Calculated properties

[HSE] monoclinic HfO2 [P2_1/c], Sc on the Hf site (ScHf), charge +1, spin 1, about C1 symmetry, nucleus: O with 2 Hf at 2.16 to 2.27 Å and 1 Sc at 2.19 Å, 2.72 Å from the atom with the most spin (remark: a lower, rearranged state exists): principal ¹⁷O hyperfine value (smallest in size) = 27.4 MHz, principal ¹⁷O hyperfine value (middle in size) = 35.5 MHz, principal ¹⁷O hyperfine value (largest in size) = -141 MHz, core-polarization part of the isotropic ¹⁷O hyperfine coupling = 52.1 MHz